{"compound": "Sr2ZrPt7Ge3", "space_group": "No. 119", "method": "r²SCAN", "bulk elastic modulus [GPa]": 133}
{"compound": "MgBeS2", "space_group": "I-42d", "method": "r²SCAN", "bulk elastic modulus [GPa]": 76}
{"compound": "Tl2TiO3", "space_group": "No. 62", "method": "r2SCAN+rVV10", "bulk elastic modulus [GPa]": 34}
{"compound": "Zn4TeSe3", "space_group": "No. 215", "method": "r2SCAN+rVV10", "bulk elastic modulus [GPa]": 63}
{"compound": "ScZrSn", "space_group": "No. 129", "method": "r²SCAN", "bulk elastic modulus [GPa]": 84}
{"compound": "Zr4NiCu", "space_group": "No. 97", "method": "r²SCAN", "bulk elastic modulus [GPa]": 118}
{"compound": "Y4P3S", "space_group": "No. 166", "method": "r2SCAN+rVV10", "bulk elastic modulus [GPa]": 93}
{"compound": "LaFe2Ge2", "space_group": "No. 139", "method": "r²SCAN", "bulk elastic modulus [GPa]": 98}
{"compound": "Zn2OSe", "space_group": "No. 122", "method": "r²SCAN", "bulk elastic modulus [GPa]": 98}
{"compound": "ErAgTe2", "space_group": "P3m1", "method": "r2SCAN+rVV10", "bulk elastic modulus [GPa]": 51}
{"compound": "MgPd5Te", "space_group": "No. 123", "method": "GGA-PBEsol", "bulk elastic modulus [GPa]": 146}
{"compound": "TmMn6Si6", "space_group": "P6/mmm", "method": "r²SCAN", "bulk elastic modulus [GPa]": 160}